DFT results

Within HSE03, a Rb5H3Cl2(100) slab (C2/m, #12) (12.5 Å film) is found to have a computed band gap of 2.89 eV.